Computed values

| Formula | Symmetry | Case | Functional | Mean distance to the nearest neighbour [Å] | Distance between the film's outermost nuclei [Å] | Shortest distance between two atoms [Å] |
|---|---|---|---|---|---|---|
| Ba2InO3Cl | P4/nmm | (100) surface, 6.3 Å film | r²SCAN | 2.388 | 4.359 | 2.082 |